crystal  space group  functional  N(E) within ~0.2 eV of E_F [states/eV per atom]
Zr₂TiVC₄  R3m  hybrid DFT (HSE06)  0.233